First-principles data

MACE-MPA-0 (machine-learned potential) predicts that the (100) facet of Fe5Ga (Cmmm) (5.9 Å slab) has a surface energy of 2.2 J/m2.
PBEsol predicts that the (001) facet of Ti5Se4 (I4/m) (3.4 Å slab) has a surface energy of 1.4 J/m2.
LDA predicts that the (110) facet of MgScZr2 (Pmm2) (7.7 Å slab) (remark: doubtful: it includes the strain energy of another functional's geometry) has a surface energy of 1.5 J/m2.
MACE-MPA-0 (machine-learned potential) predicts that the (111) facet of PdIn2 (Fm-3m) (14.7 Å slab) has a surface energy of 0.6 J/m2.
CHGNet 0.3.0 (machine-learned potential) gives the (10-10) surface of GdCuCd (P-62m) (6.4 Å film) a surface energy of 0.8 J/m2.
HSE06 gives the (001) facet of ScIrGa (Pnma) (15.0 Å slab) (remark: doubtful: it includes the strain energy of another functional's geometry) a surface energy of 2.0 J/m2.
HSEsol predicts that the (110) surface of Rh3Ni (Pmmm) (4.3 Å film) (remark: doubtful: it includes the strain energy of another functional's geometry) has a surface energy of 1.7 J/m2.
HSE06 gives the (100) facet of ZnSeF (C2) (10.2 Å slab) a surface energy of 0.3 J/m2.
PBEsol predicts that the (110) surface of In2PSb (Amm2) (3.6 Å film) has a surface energy of 0.4 J/m2.
LDA predicts that the (100) facet of Ti6Ni2N (C2/m) (15.1 Å slab) (remark: doubtful: it includes the strain energy of another functional's geometry) has a surface energy of 2.8 J/m2.
HISS predicts that the (10-10) surface of Y3Rh2Au3 (P-62m) (6.2 Å film) (remark: doubtful: it includes the strain energy of another functional's geometry) has a surface energy of 1.6 J/m2.
PBEsol gives the (001) facet of scheelite scandium vanadate (10.5 Å slab) a surface energy of 0.6 J/m2.